Calculated properties

Q: What does DFT (r2SCAN) give for trigonal EuMgCdAs2 (P3m1)?
A: The calculated VBM–CBM gap is 0.00 eV.

Task: estimate the hybrid DFT (HSE06) result for Sr3GdCoO6 (R-3c).
Answer: calculated VBM–CBM gap 4.15 eV

Q: What does r2SCAN+rVV10 give for RbTlTcCl6 (P-31c)?
A: The calculated VBM–CBM gap is 1.96 eV.

Task: estimate the hybrid DFT (HSE06) result for K2HfTeO6 (Fm-3m).
Answer: calculated VBM–CBM gap 4.37 eV

Task: estimate the hybrid DFT (HSE06) result for triclinic C2H2BClF3N (P-1).
Answer: calculated VBM–CBM gap 6.26 eV

Task: estimate the DFT (r2SCAN) result for monoclinic Sc2FeSn2 (C2/m).
Answer: calculated VBM–CBM gap 0.00 eV

Task: estimate the hybrid DFT (HSE06) result for Ag3Se2 (Fdd2).
Answer: calculated VBM–CBM gap 0.00 eV

Q: What does hybrid DFT (HSE06) give for rhombohedral Na4LaSc3Se8 (R-3m)?
A: The calculated VBM–CBM gap is 2.35 eV.

Q: What does hybrid DFT (HSE06) give for trigonal Na2PbF6 (P-31m)?
A: The calculated VBM–CBM gap is 5.65 eV.

Q: What does hybrid DFT (HSE06) give for orthorhombic ordered GaAl2O5 (Pnnm)?
A: The calculated VBM–CBM gap is 5.66 eV.

Q: What does DFT (r2SCAN) give for tetragonal Y4SiS3 (I4/mmm)?
A: The calculated VBM–CBM gap is 0.00 eV.

Task: estimate the r2SCAN+rVV10 result for triclinic Na2Mg(SO4)2·16H2O (P-1).
Answer: calculated VBM–CBM gap 5.87 eV

Q: What does DFT (r2SCAN) give for TlAgRuF6 (C2)?
A: The calculated VBM–CBM gap is 0.68 eV.

Task: estimate the GW (G₀W₀@r2SCAN) result for GaCr(BO3)2 (R-3).
Answer: calculated VBM–CBM gap 4.95 eV

Q: What does hybrid DFT (HSE06) give for Sr2Mn2O5 (P4/mmm)?
A: The calculated VBM–CBM gap is 1.20 eV.

Q: What does hybrid DFT (HSE06) give for hexagonal SrYbSi4N7 (P63mc)?
A: The calculated VBM–CBM gap is 3.67 eV.

Q: What does DFT (r2SCAN) give for YPtAl5 (P4/mmm)?
A: The calculated VBM–CBM gap is 0.00 eV.

Q: What does hybrid DFT (HSE06) give for KNpCl5 (C2/c)?
A: The calculated VBM–CBM gap is 3.33 eV.

Task: estimate the DFT (r2SCAN) result for monoclinic BaMg3Zn (P21/m).
Answer: calculated VBM–CBM gap 0.00 eV

Q: What does DFT (r2SCAN) give for tetragonal Ni2PtCu5 (I4/mmm)?
A: The calculated VBM–CBM gap is 0.00 eV.

Q: What does hybrid DFT (HSE06) give for cubic TiCoCuSn (F-43m)?
A: The calculated VBM–CBM gap is 0.00 eV.

Task: estimate the hybrid DFT (HSE06) result for rhombohedral NaSr3RuO6 (R-3c).
Answer: calculated VBM–CBM gap 2.93 eV

Task: estimate the r2SCAN+rVV10 result for monoclinic Tl3LaTb2Te6 (C2/m) (remark: 4f levels left out).
Answer: calculated VBM–CBM gap 0.89 eV

Q: What does hybrid DFT (HSE06) give for triclinic RbAgAuCl6 (P1)?
A: The calculated VBM–CBM gap is 1.55 eV.